Task: estimate the r2SCAN+U+rVV10 result for RbAg2MnBr8 in P-1.
Answer: volume 29 Å³/atom

Task: estimate the r²SCAN result for Sc2Mg2InGa in P-6m2, no. 187.
Answer: volume 21 Å³/atom

Q: What does r²SCAN give for Ni2Pt3Ag in P4/mmm, no. 123?
A: The volume is 14 Å³/atom.

Task: estimate the r2SCAN+rVV10 result for Sr2SiTe2Se2 in P21/m, no. 11.
Answer: volume 30 Å³/atom

Q: What does r²SCAN give for Sr2Pd4Ge3As in P-4m2?
A: The volume is 20 Å³/atom.

Q: What does r²SCAN give for VAgAu2 in P4/mmm?
A: The volume is 17 Å³/atom.

Task: estimate the r²SCAN result for YZr in Pbcm.
Answer: volume 28 Å³/atom

Q: What does r²SCAN give for Fr(O2)4 in Immm, no. 71?
A: The volume is 17 Å³/atom.

Q: What does r2SCAN+rVV10 give for C20H22Cl2CuN2O2 in P-1?
A: The volume is 9 Å³/atom.

Q: What does r²SCAN give for Ta2Ni7 in C2/m?
A: The volume is 12 Å³/atom.

Q: What does r²SCAN give for Zr2Mn in P-3m1, no. 164?
A: The volume is 20 Å³/atom.

Task: estimate the r²SCAN result for Sr2LaTaO6 in C2/m, no. 12.
Answer: volume 15 Å³/atom

Task: estimate the r2SCAN+rVV10 result for Ba3BiN in P63/mmc, no. 194.
Answer: volume 34 Å³/atom

Task: estimate the r²SCAN result for Mg6RhAg2 in P-3m1, no. 164.
Answer: volume 18 Å³/atom

Q: What does r2SCAN+rVV10 give for La6Mg2ON in Fm-3m?
A: The volume is 27 Å³/atom.

Task: estimate the r²SCAN result for Sr5P9 in Fdd2, no. 43.
Answer: volume 25 Å³/atom

Task: estimate the r²SCAN result for Ra3In2O5Cl2 in I4/mmm, no. 139.
Answer: volume 20 Å³/atom

Task: estimate the r²SCAN result for Sc4SnSbO in Cmcm, no. 63.
Answer: volume 20 Å³/atom

Task: estimate the r2SCAN+rVV10 result for Fr2SiS3 in C2/m.
Answer: volume 34 Å³/atom

Task: estimate the r2SCAN+rVV10 result for C15H13NO3 in P-1.
Answer: volume 9 Å³/atom

Task: estimate the r2SCAN+rVV10 result for LiCl2 in P-1, no. 2.
Answer: volume 21 Å³/atom

Q: What does r²SCAN give for Ni3GaSn5 in C2/m?
A: The volume is 21 Å³/atom.

Q: What does r2SCAN+U+rVV10 give for CsTl2Mn3Cl9 in R-3m, no. 166?
A: The volume is 26 Å³/atom.

Q: What does r²SCAN give for BaPt2S3 in P41212, no. 92?
A: The volume is 23 Å³/atom.